{"formula": "Cd2ZnSeSTe", "sg": "No. 25", "case": "1 + 1 superlattice", "xc": "PBE", "effective mass of electrons [m_e]": 0.07}
{"formula": "CdMgZn2S4", "sg": "No. 156", "xc": "LDA", "effective mass of electrons [m_e]": 0.17}
{"formula": "NaLiBi2Te4", "sg": "I-4m2", "case": "1 + 1 superlattice", "xc": "AM05", "remark": "doubtful: the gap is so narrow that the bands may be inverted", "effective mass of electrons [m_e]": 0.05}
{"formula": "PbBrCl", "sg": "Cmmm", "case": "1 + 1 superlattice", "xc": "GLLB-SC", "effective mass of electrons [m_e]": 0.39}